DFT results

| formula | symmetry | theory | result |
|---|---|---|---|
| trigonal Sn₂Ge₅Si₅ | P3m1, no. 156 | HSE06 hybrid DFT | calculated E_gap 0.5 eV |
| tetragonal PtNi | I4₁/amd, no. 141 | DFT (PBE) | Drude plasma energy ħω_p along the c axis 4.664 eV; orientation-averaged ρλ product 7.398 10⁻¹⁶ Ω m²; basal-plane ρλ 6.768 10⁻¹⁶ Ω m²; ρλ product along [001] 9.088 10⁻¹⁶ Ω m² |
| trigonal In₂PSb | P3m1, no. 156 | DFT (PBEsol) | V/N 30 Å3/atom |
| hexagonal VWS₄ | P6̄m2, no. 187 | PBE+D3(BJ) | magnetization M 0.1 μ_B/atom |